First-principles data

decomposition of SiHI* into SiH* and I* over the Mo/Si-terminated (110) facet of MoSi₂ in its tetragonal phase
functional: RPBE//rev-vdW-DF2
remark: not checked against measurements
reaction energy (each species adsorbed separately): -0.55 eV

reaction H2* → 2 H* on Ru(0001) precovered with 1.3 cymene per nm², 1.59 nm² cell, cymene: p-cymene
functional: rev-vdW-DF2
remark: not checked against measurements; an adsorbed state may be short-lived
reaction energy (each species adsorbed separately): -0.84 eV

conversion of adsorbed NH₃ and adsorbed chlorine into adsorbed NH₂ and adsorbed HCl on Rh(111)
functional: rev-vdW-DF2
remark: not checked against measurements
reaction energy (each species adsorbed separately): 1.65 eV

TaNBr₃* dissociation to TaNBr₂* + Br* over ε-TaN(10-11) with N termination
functional: r2SCAN+rVV10//rev-vdW-DF2
remark: this method puts whole depositions too far uphill
reaction energy (each species adsorbed separately): -0.75 eV

decomposition of surface-bound CH₃CHCH to surface-bound CH₃CCH and hydrogen adatom on Ni(111)
functional: optB88-vdW//rev-vdW-DF2
remark: not checked against measurements
reaction energy (each species adsorbed separately): -0.54 eV

CH₃CCH* -> CH₃CC* + H* on RhSi(011) with the MnP structure, Si-terminated, in the b < a < c setting
functional: rev-vdW-DF2
remark: not checked against measurements
reaction energy (each species adsorbed separately): 0.60 eV

the reaction cyclo[CCCHCHCH]* → CHCHCHCC* on Al-terminated θ-CuAl2(001)
functional: optB88-vdW//rev-vdW-DF2
remark: not checked against measurements; the surface itself rearranges
reaction energy (each species adsorbed separately): 0.74 eV

Si(100)-(2×1) with Cl-Si-Si-Cl surface dimers (one Cl per dimer atom), reaction SiHCl3 → SiHCl2* + Cl* (opening one of the surface's Si-Si bonds), A = 1.18 nm² per cell
functional: r2SCAN+rVV10
remark: not checked against measurements
reaction energy (from the separated reactants to the adsorbed products): 1.79 eV

bare TiN(100) surface, reaction MoCl5 → MoCl4* + Cl* at a full inhibitor layer of butylphosphonic acid (bound by BuPO3H2 → PC4H10O3* + ½ H2; 5.6 per nm²), less one molecule per cell,, A = 1.78 nm² per cell
functional: optB88-vdW//r2SCAN+rVV10
remark: not checked against measurements; a product has no bond to the surface, and might desorb
reaction energy (from the separated reactants to the adsorbed products): -1.83 eV

bare Cu(111) surface, reaction AlMe3 → AlMe2* + Me* (AlMe3 = trimethylaluminium), A = 0.88 nm² per cell
functional: optB88-vdW//r2SCAN+rVV10
remark: not checked against measurements
reaction energy (from the separated reactants to the adsorbed products): -0.69 eV

MgSiO₃ (amorphous), reaction Mg-O + HF → Mg-F + H-O of one molecule with one Mg-O bond, attack at the Mg of one MgO5 unit, on a typical 2.03 Å bond whose leaving O is linked to 1 Si and 2 Mg at 121° and 124° to it
functional: rev-vdW-DF2 on r2SCAN+rVV10 geometries
remark: the same calculation in r2SCAN+rVV10 missed its lab check on reaction energies; a learned potential made the glass; other bonds change too; the search is unsure in glasses with a metal; the molecule falls apart with no barrier; the attacked bond doesn't fully break
reaction energy (from the free gas and the empty glass, negative if favourable): -0.26 eV

scission of CH₂NHC* into CH₂NC* and H* on the (100) face of the δ phase of Ni₂Si terminated by Ni (axes b < a < c)
functional: optB88-vdW//rev-vdW-DF2
remark: not checked against measurements
reaction energy (each species adsorbed separately): -0.36 eV

CH₃CH₂C(ads) → CH₃CHC(ads) + H(ads) on Al-terminated γ-TiAl(110)
functional: RPBE//rev-vdW-DF2
remark: not checked against measurements
reaction energy (each species adsorbed separately): 0.08 eV

H-covered Si(001)-2×1, with its top two layers of Ge, reaction H* + H* → H2(g) (recombinative desorption) at neighbouring atoms of two dimers in one row (Ge-H and Ge-H), 2.36 nm² cell
functional: HSE06-D3(BJ)//r2SCAN+rVV10 with a ωB97M-V cluster correction
remark: not checked against measurements
reaction energy (to the separated products): 1.86 eV

CaMgSi₂O₆ (amorphous), reaction Si-O + H2O → Si-OH + H-O of one molecule with one Si-O bond, mean from a sample of 3 typical bonds
functional: r2SCAN on r2SCAN+rVV10 geometries
remark: the same calculation in r2SCAN+rVV10 missed its lab check on reaction energies; a learned potential made the glass; the search is unsure in glasses with a metal; at some sites the attacked bond doesn't fully break; at some sites it includes a lasting rearrangement of the glass
reaction energy (from the free gas and the empty glass, negative if favourable): 0.39 eV

Si(001)-(2×1) with H on the surrounding sites and one subsurface Sn atom right under the reaction site, reaction Cl* + H* → HCl(g) (recombinative desorption) at the two atoms of one dimer (Si-Cl and Si-H), A = 2.36 nm² per surface cell
functional: RPBE//r2SCAN+rVV10
remark: not checked against measurements
reaction energy (to the separated products): 2.39 eV

dissociation of an adsorbed C6 chain into 2 adsorbed CCC fragments on the Si-terminated NiSi₂(111) surface, chain-C6: a chain of bare carbon atoms
functional: RPBE//rev-vdW-DF2
remark: not checked against measurements; the surface itself rearranges
reaction energy (each species adsorbed separately): 1.06 eV

monoclinic HfO₂(-111) with hydroxyl coverages of 2.3 OH/nm² (terminal) and 2.3 OH/nm² (bridging), reaction O-H* + HfI4 → O-HfI3* + HI (first ligand exchange), A = 1.31 nm² per surface cell
functional: HSE06-D3(BJ)//r2SCAN+rVV10
remark: not checked against measurements
reaction energy (from the separated reactants to the separated products): -1.94 eV
reaction energy (from the separated reactants to the separated products, at the best site found): -2.58 eV
reaction energy (from the separated reactants to the adsorbed products, before desorption): -2.79 eV
desorption energy of the gaseous product: 0.86 eV

the reaction Al(EtCp)(CH3)2* → Al(CH3)2* + (EtCp)* on Al/Ni-terminated NiAl(110)
functional: optB88-vdW//rev-vdW-DF2
remark: this method puts whole depositions too far uphill
reaction energy (each species adsorbed separately): -0.31 eV

conversion of adsorbed CH₃CO and adsorbed oxygen into adsorbed CH₂CO and adsorbed OH on W(110)
functional: r2SCAN+rVV10//rev-vdW-DF2
remark: not checked against measurements
reaction energy (each species adsorbed separately): 1.08 eV

reaction BC* → B* + C* on Al/Co-terminated CoAl(110)
functional: optB88-vdW//rev-vdW-DF2
remark: not checked against measurements
reaction energy (each species adsorbed separately): -0.48 eV

reaction CNH* → CN* + H* on Si-terminated ZrSi2(021) (axes c < a < b)
functional: r2SCAN+rVV10//rev-vdW-DF2
remark: not checked against measurements
reaction energy (each species adsorbed separately): -0.57 eV

a-SiO₂ (4.1 OH/nm²), reaction [C2H3O2]* + Ta(NMe2)5 → NMe2* + [C2H3O2]Ta(NMe2)4 (Ta(NMe2)5 = pentakis(dimethylamido)tantalum) at a full inhibitor layer of acetic acid (bound by AcOH + OH* → C2H3O2* + H2O; 3.4 per nm²), less one molecule per cell,, A = 1.45 nm² per cell
functional: r2SCAN+rVV10
remark: not checked against measurements; one patch of a glass that a learned potential made; the slab has a lower form
reaction energy (from the separated reactants to the adsorbed products): -0.84 eV

amorphous WO3 with 4.1 OH per nm² (a model of tungsten's native oxide), reaction MoO2Cl2 → MoO2Cl* + Cl*, 1.46 nm² cell
functional: rev-vdW-DF2//r2SCAN+rVV10
remark: not checked against measurements; one patch of a glass that a learned potential made
reaction energy (from the separated reactants to the adsorbed products): -0.40 eV